DFT results

## BAs (F-43m), in shear on (110) along [001], other stresses relaxed
DFT (r2SCAN) results
volumetric strain at a shear strain of 21%: 3.4 %
volumetric strain at a shear strain of 23.6%: 5.2 %
volumetric strain at a shear strain of 24.5%: 5.9 %
volumetric strain at a shear strain of 26.2%: 7.6 %
volumetric strain at a shear strain of 28%: 27.6 %

## monoclinic zirconium dioxide (#14), pair made of a niobium dopant on a zirconium site and fluorine in an interstitial position, charge -2, spin 1, about C1 symmetry, nucleus: Nb with 7 O at 2.07 to 2.35 Å, part of the defect and with the most spin
r2SCAN on HSE06 geometries results
remark: transition-metal guests' couplings missed their lab check; much of the isotropic part may be the PAW potential's error; the PAW potential put a test molecule's isotropic part far off; the orbital term is left out, and may be large; in a test radical the isotropic part was over 25% off the all-electron value
isotropic hyperfine parameter a(⁹³Nb): -225 MHz

## beta-Si3N4 (P63/m), interstitial Ir, charge +1, spin 1, about S6 symmetry, nucleus: Ir with 6 N at 2.46 Å and 6 Si at 2.81 Å, part of the defect and with the most spin
r2SCAN on HSE06 geometries results
Voronoi atomic spin population ρ: 1.532 electrons

## clean rutile SnO2(110) surface, ligand transfer O* + PF5 → O-PF4* + F*, which hands F to a top Sn atom (originally bonded to 5 O), lateral cell area of 1.29 nm²
HSE06-D3(BJ)//r2SCAN+rVV10 results
remark: not checked against measurements; sensitive to the slab's thickness
energy of adsorption before the reaction step (negative if bound): -1.70 eV
reaction energy ΔE_r from the isolated reactants to the product: -1.77 eV

## tetragonal Ti2CN (#141), magnesium in an interstitial position, chemically ordered alloy
DFT (r2SCAN) results
remark: not checked against measurements
solution energy of Mg relative to bulk Mg: 8.82 eV

## N,N'-dimethylacetamidinate detachment from adsorbed Al(Me-amd)(CH3) on aluminum-terminated NiAl(100), leaving Al(CH3)* and Me-amd*, Me-amd: N,N'-dimethylacetamidinate
harmonic transition-state theory on optB88-vdW//rev-vdW-DF2 results
remark: the same calculation in rev-vdW-DF2 missed its lab check on barriers
log10 of the forward rate constant in s⁻¹ at 200 °C: 5.1
log10 of the forward rate constant in s⁻¹ at 300 °C: 6.6
log10 of the forward rate constant in s⁻¹ at 400 °C: 7.6
log10 of the reverse rate coefficient in s⁻¹ per surface site at 300 °C, for unit coverages of the reacting species: 3.7

## reaction of 1,3-cyclohexadiene (chd*) to cyclo[CH2CHCHCHCHCH]* + H* on CH2CHCHCH2-covered Mo(110) with 1.8 CH2CHCHCH2 per nm², 1.12 nm² cell, chd: 1,3-cyclohexadiene
harmonic transition-state theory on optB88-vdW//rev-vdW-DF2 results
remark: the same calculation in rev-vdW-DF2 missed its lab check on clean surfaces' barriers; the layer has a lower arrangement that the search missed; may be too fast, as any rise to the separated fragments isn't counted
log10 of the forward rate constant in s⁻¹ at 200 °C: 11.7
log10 of the forward rate constant in s⁻¹ at 300 °C: 11.9
log10 of the forward rate constant in s⁻¹ at 400 °C: 12.1

## adsorbed cyclo[C(CH2CH3)CH2CH2CHCH] on the Al-terminated Ni2Al3(10-11) surface
rev-vdW-DF2 results
net adsorbate charge (Bader partitioning of the electron density): -1.99 e
work-function difference between the surface with and without the adsorbate, one adsorbate per 1.21 nm²: 0.07 eV
highest harmonic wavenumber of the adsorbate: 3003 cm⁻¹

## H2O2* → OOH* + H* on Rh(111) precovered with 11.9 O/nm², simulation cell of 1.01 nm² in the surface plane
harmonic transition-state theory on r2SCAN+rVV10//rev-vdW-DF2 results
remark: the same calculation in rev-vdW-DF2 missed its lab check on clean surfaces' barriers; the layer rearranges into a higher form than its reference, and a lower one may exist; an adsorbed state may be short-lived; the slab's lower magnetic state isn't used
log10 of the reverse rate coefficient in s⁻¹ per surface site at 300 °C, for unit coverages of the reacting species: 11.4

## amorphous InGaZnO4 with 6.9 OH per nm², band of the bend of OH bonded to Ga (mixed with the bend of OH bonded to Ga and In; bend of OH bonded to two Zn; one mode per cell) at the reacting site after the step O-AlCl2* + H2O → O-AlCl(OH)* + HCl (earlier: AlCl3 monomer binds at O-H and loses Cl as HCl), 1.2 nm² cell
DFT-PBEsol results
remark: such values missed their lab check in r2SCAN+rVV10; one small patch, and a learned potential made the glass; the product may have lower forms
band position (harmonic approximation): 938 cm⁻¹

## corundum (aluminum oxide), pair made of a calcium dopant on an aluminum site and a fluorine dopant on an oxygen site, energetically preferred configuration in each charge state
DD-r2SCAN results
remark: not checked against measurements
relaxation volume in charge state -2 with the Fermi level at the valence band maximum: 17.6 Å^3
relaxation volume in charge state -2 with the Fermi level at the conduction band minimum: 1.5 Å^3
sensitivity of the defect formation energy to biaxial tensile strain in the (001) plane, charge state -2, electron chemical potential at the VBM: -781 meV/%
strain derivative of the defect formation energy for uniaxial stress along [100] (tensile strain positive), charge state -2, E_F at the VBM, minimum over defect orientations: -308 meV/%
strain coefficient of the formation energy (tension positive) for uniaxial loading along [100] with free lateral relaxation, most positive over orientations, charge -2, Fermi level at E_V: -252 meV/%

## gallium and vanadium co-doped HfO2, monoclinic P21/c polymorph, 9.38% and 9.38% of cation sites respectively, stress-free, Hf26Ga3V3O64 SQS supercell, one configuration
DFT-PBEsol results
remark: not checked against measurements
energy relative to the polar o-phase (Pca2_1): -50.0 meV per formula unit